| crystal | space group | case | functional | result |
|---|---|---|---|---|
| Cs3K2AuSb2 | R-3m, #166 | +1.2% (0001) biaxial strain | optB88-vdW | E_strain 1.532 meV atom⁻¹; mean biaxial stress (tension positive) 0.473 GPa |
| ZrSn3S5Se3 | R3m, #160 | - | mBJ | electron effective mass 0.52 m0 |
| cubic RuTe2 | - | - | HSE06 hybrid DFT | calculated min. direct gap 1.028 eV |
| La6Zr3O2 | I4/mmm, #139 | - | r2SCAN+rVV10 | formation energy -0.62 eV per atom |